Computed values

Compound & Symmetry & Case & Functional & Result \\
\hline
ZnGeO3 & Amm2 & +2.4% uniaxial strain along [010] & DFT-r2SCAN & strain energy E$_{s}$ 5.278 meV per atom; tension-positive uniaxial stress 5.020 GPa \\
ordered Cd$_{0.4}$Zn$_{0.6}$S$_{0.4}$Se$_{0.6}$ & Imm2, no. 44 & biaxially strained by +0.5% in the (001) plane & DFT-r2SCAN & strain energy E$_{s}$ 0.241 meV per atom; average in-plane stress (σ$_{xx}$ + σ$_{yy}$)/2 (tensile > 0) 0.326 GPa \\